Formula & Space group & Case & Functional & Remark & Substitution energy [eV] \\
\hline
cubic IrPd$_7$ & Fm$\bar{3}$m, no. 225 & Co$_{Ir}$ defect, substituted fraction x = 1/4 & r²SCAN & doubtful & -0.51 \\
WZ gallium arsenide & - & Sb$_{Ga}$ defect, substituted fraction x = 1/18 & r2SCAN+D3(BJ) & doubtful: it includes the strain energy of another functional's geometry & 2.67 \\